1. NbTe$_{8}$Zr$_{3}$ in R$\bar{3}$m, No. 166, Sb substitutional on Nb, 1 in 4: HSE06+D3(BJ) mean density of states in a window of roughly ±0.4 eV centred on E$_{F}$ 0.321 states/eV per atom
2. BiNi$_{6}$Sn$_{7}$ in Pm, No. 6, Ga substitutional on Sn (site 5 of 7), 1 in 14: HSE06 hybrid DFT mean density of states in a window of roughly ±0.4 eV centred on E$_{F}$ 0.322 states/eV per atom
3. CaINSr(11$\bar{2}$0) surface in R$\bar{3}$m, No. 166, 3.9 Å film: HISS computed bandgap energy 2.23 eV
4. PtPd2Ge4 in R-3m: HSE06 hybrid DFT computed bandgap energy 0.00 eV